Simulation summary

Si-O bond-breaking step for hydridosilsesquioxane (cluster model SiH(OH)$_{2}$-OSiH$_{3}$) reacting with the HF/H$_{3}$O⁺ pair in water, 3 further explicit waters, etchant at 1 mol/L, its parts already together, associative path by ωB97M-V/SMD//B3LYP-D4 (remark: this method missed its lab check) => ΔG‡ at 25 °C (maximum rise in G from the reactants or any prior minimum) 58.9 kJ/mol, log10 of the Eyring rate constant per bond (s⁻¹) at 25 °C and 1 M preassociated etchant 2.5
GaN(10-10), with one OH on each top Ga and one H on each top N, band of the O-H stretch of weakly hydrogen-bonded OH bonded to Ga (6 modes per cell), 1.0 nm² cell by r2SCAN+rVV10 (remark: not checked against measurements) => IR band intensity per simulation cell (electric field along the surface normal) 56 km/mol